First-principles data

1. 3-layer MoS2 with AbA BaB AbA stacking, site order: bottom to top, uppercase = anion: optB86b-vdW (remark: not checked against measurements) lattice constant (fixed at the lone layer's) 3.161 Å, interlayer binding energy (per interface) 25.30 meV/Å², electrostatic potential step (vacuum above minus below) 0.0 mV, out-of-plane 2D polarization (positive upward) 0.000 pC/m
2. bilayer α-In2Se3 with oppositely polarized layers (tetrahedral sides inward) sliding from AcBbA BcCaB into AcBbA CaAbC registry, -2% in-plane biaxial strain, sites labeled bottom to top, uppercase for anions and lowercase for cations: DFT (LDA) (remark: not checked against measurements; a layer's own planes slip at some shifts, so it may keep its form only by symmetry) lattice constant (fixed at the lone layer's with this strain) 3.902 Å, change in the electrostatic potential step (vacuum above minus below) 39.3 mV, switchable 2D polarization (half the magnitude of the change in the vertical dipole per area) 0.174 pC/m, peak interlayer shear stress 317 MPa
3. 5-layer stack of WSe2 in AbA CaC AbA BaB AbA stacking, site order: bottom to top, uppercase = anion: optB86b-vdW (remark: not checked against measurements) lattice constant (fixed at the lone layer's) 3.297 Å, interlayer binding energy (per interface) 25.13 meV/Å², electrostatic potential step (vacuum above minus below) -0.1 mV, out-of-plane 2D polarization (positive upward) -0.001 pC/m
4. 5-layer WS2 slab with the stacking sequence AbA-BcB-AbA-CaC-AbA, site order: bottom to top, uppercase = anion: r2SCAN+rVV10 lattice constant (fixed at the lone layer's) 3.173 Å, electrostatic potential step (vacuum above minus below) 2.2 mV, out-of-plane 2D polarization (positive upward) 0.019 pC/m
5. a parallel bilayer of BN sliding from Ab Bc to Ab Ca stacking, sites lettered from the bottom, anions in capitals: r2SCAN+rVV10 lattice constant (fixed at the lone layer's) 2.498 Å, change in the electrostatic potential step (vacuum above minus below) -230.2 mV, switchable 2D polarization (half the magnitude of the change in the vertical dipole per area) 1.019 pC/m